Computed values

compound & symmetry & theory & remark & result \\
\hline
Sc$_{2}$Co$_{2}$Ge$_{3}$ & Cmcm, orthorhombic & HSE06 hybrid DFT & doubtful: it includes the strain energy of another functional's geometry & ΔE$_{f}$ -0.47 eV per atom \\
BiPTe$_{2}$S$_{4}$ & P1, triclinic & HSE06 hybrid DFT & - & theoretical lowest direct band-gap energy E$_{dir}$ 1.802 eV \\